Simulation summary

Formula & Case & Functional & Remark & Result \\
\hline
manganese at the Σ9 (114)[1$\bar{1}$0] symmetric tilt grain boundary in fcc copper & substitutional at a Cu site 3.2 Å from the GB plane, one solute per 1.08 nm² & r²SCAN & this method missed its lab check & solute binding energy relative to a substitutional site in bulk Cu, negative if bound 0.04 eV \\
In segregant at the Ti-terminated Cu(111)/TiN(111) coincidence interface & 0.66 nm² of interface per solute atom, surface cell ratio 4:3, relative rotation 30°, residual TiN strain -2.4% / -2.4% & RPBE & not checked against measurements; an idealized interface, with no sites tried inside the TiN & E$_{seg}$,min (from a bulk Cu substitutional site, negative if bound) -0.23 eV \\